Computed values

neptunium(III) chloride (#176) by r2SCAN+rVV10 and HSE06 → highest polar LO phonon frequency 238 cm-1
titanium(III) oxybromide (#59) by r2SCAN+U+rVV10 and HSE06 → highest polar LO phonon frequency 746 cm-1
YAgBi2S5 (#36) by r2SCAN and r2SCAN+rVV10 → highest polar LO phonon frequency 334 cm-1
Bi2NbO5F (#29) by r²SCAN → highest polar LO phonon frequency 900 cm-1